{"formula": "baddeleyite (ZrO₂)", "case": "magnesium atom occupying a zirconium lattice site, charge -1, spin 1/2, about C1 symmetry, nucleus: Zr with 7 O at 2.05 to 2.25 Å, 2.25 Å from the atom with the most spin", "xc": "DD-PBE0 on HSE06 geometries", "remark": "this charge is never the stable one; the isotropic part is numerically unsure by about 3 MHz; the isotropic part lacks core polarization", "isotropic ⁹¹Zr hyperfine coupling a [MHz]": 9.25}